Simulation summary

compound & symmetry & case & functional & result & measured \\
\hline
HgCd2SeS2 & No. 44 & - & r²SCAN+rVV10 & bulk modulus 60 GPa & - \\
Al2Ti2GeO9 & No. 167 & - & DD-RSH-CAM with spin-orbit coupling & calculated band gap 6.0 eV & - \\
Na3C4S & P3m1 & - & r²SCAN+rVV10 & volume 19 Å³ per atom & - \\
Cd2GaF7 & No. 12 & - & r²SCAN & electronic permittivity by r2SCAN 2.53 & - \\
In2S3 & R-3m & - & HSE & calculated least direct gap 1.93 eV & In2S3 (β, I41/amd): smallest direct gap = 2.03 eV (300 K, optical) \\
CdIn2GeN4 & No. 31 & - & DD-r²SCANH with spin-orbit coupling & calculated band gap 1.5 eV & - \\
OsBeSi & I4mm & - & r²SCAN & density 11.14 g/cm³; cohesive energy 6.04 eV/atom & - \\
Ba6Gd2Te3O18 & No. 71 & - & harmonic phonons (r²SCAN, with PBEsol's Born charges) & lowest optical phonon at Γ (negative if imaginary) by r2SCAN 26 cm⁻¹; highest phonon at Γ without the LO shift by r2SCAN 763 cm⁻¹; lowest phonon among the waves that double the cell (negative if imaginary) by r2SCAN 43 cm⁻¹; most imaginary phonon (negative, or 0 if there is none) by r2SCAN 0 cm⁻¹; top of the phonon spectrum by r2SCAN 766 cm⁻¹; mean phonon frequency by r2SCAN 302 cm⁻¹ & - \\
LiTi8C7O2 & No. 164 & - & r²SCAN & density 4.70 g/cm³; energy above competing phases 5 meV/atom; cohesive energy 6.86 eV/atom; states at Fermi level 0.21 per eV per atom & - \\
Zr4CN3 & No. 156 & spin-orbit: if heavy & r²SCAN & phonon-limited resistivity at 300 K along the best direction in r2SCAN, with any correction for spin-orbit coupling 32.20 μΩ cm; ratio of the highest to the lowest resistivity by direction in r2SCAN, with any correction for spin-orbit coupling 1.62; phonon-limited resistivity at 77 K by Ziman's formula in r2SCAN, with any correction for spin-orbit coupling 3.23 μΩ cm; rise of the phonon-limited resistivity with temperature at 300 K in r2SCAN, with any correction for spin-orbit coupling 0.450 % per K; Drude lifetime of the electrons at 300 K in r2SCAN, with any correction for spin-orbit coupling 7.8 fs; plasma energy in r2SCAN, with any correction for spin-orbit coupling 3.80 eV & - \\
CsSnBi & Imm2 & (100) surface & r²SCAN & ionization energy 3.5 eV & - \\
AlN & No. 31 & - & HSE & calculated band gap 5.4 eV & AlN (wurtzite, P63mc): band gap = 6.2 eV (298 K) \\
Ti5V2O13 & No. 2 & temperature: 300 & Boltzmann equation in r²SCAN & mean width of the phonons, as a share of their frequency, at 300 K by the Boltzmann equation in r2SCAN 3.66 %; share of the lattice thermal conductivity that is tunnelling between modes at 300 K by the Boltzmann equation in r2SCAN 31.80 % & - \\
K3NaBaW3O12 & No. 206 & - & r²SCAN & shear modulus 12 GPa; Young's modulus 33 GPa & - \\
Ba4Bi3SnO12 & No. 229 & - & r²SCAN, from the optical spectrum & plasma energy of the free electrons 2.79 eV & - \\
MgSn2F6 & No. 31 & - & rev-vdW-DF2 & formation energy -2.8 eV per atom & - \\